According to r2SCAN+U, the magnesium indium vanadium oxide MgInVO4 [P4122, tetragonal] has a shear modulus μ of 61.0 GPa, a Young's modulus E of 164 GPa, a Poisson ratio of 0.34, a theoretical density of 5.23 g/cm^3, a bulk modulus B of 171 GPa and an elastic anisotropy (universal index) of 1.1. According to DFT (r2SCAN), Y4Si2O7S3 [I41/amd, tetragonal] has an electron DOS effective mass of 1.6 m0, a N_c at room temperature of 5.2e+19 per cm³, a gap to the next-higher conduction band of 0.22 eV, an effective mass (holes) of 5.7 m0, a density of states effective mass of holes of 4.1 m0 and an effective valence band density of states (300 K) of 2.1e+20 per cm³. At the r2SCAN+rVV10 level, the potassium bismuth neptunium sulfide K4BiNp3S8 [R-3m, rhombohedral] shows a μ_0M of 0.32 T. According to DFT (r2SCAN), the vanadium cobalt phosphide VCoP [P21/m, monoclinic] has a vanadium 3d density of states at the Fermi energy per eV per vanadium atom of 0.20, a cobalt 3d density of states at the Fermi energy per eV per cobalt atom of 0.13 and a phosphorus 3p density of states at the Fermi energy per eV per phosphorus atom of 0.019. According to DFT (r2SCAN), Y3Pd2 [P4/mbm] has a Bader volume averaged over Y sites of 19.3 Å³ and a Bader volume averaged over Pd sites of 31.3 Å³. At the r2SCAN+rVV10 level, TbHI2 [R3m, rhombohedral] shows a ⟨q_Bader⟩(Tb) of 1.84 e, a ⟨q_Bader⟩(H) of -0.63 e and a ⟨q_Bader⟩(I) of -0.60 e. At the r2SCAN+rVV10 shifted to the HSE06 gap level, CsSbH2Br8 [P-1, triclinic] shows a refractive index at 589 nm in a direction 47° from the a axis of 1.98, a 589 nm refractive index for polarization 27° off the c-axis of 2.05 and a principal refractive index at 589 nm (37° from b) of 2.19. According to DFT (r2SCAN), BaRh2Si [Pmmn] has an imaginary dielectric function ε_2 (interband only) at 0.5 eV of 30, an imaginary dielectric function ε_2 (interband only) at 0.75 eV of 30, an imaginary dielectric function ε_2 (interband only) at 1 eV of 30, an imaginary dielectric function ε_2 (interband only) at 1.25 eV of 25, an imaginary dielectric function ε_2 (interband only) at 1.5 eV of 17 and an imaginary dielectric function ε_2 (interband only) at 2 eV of 18.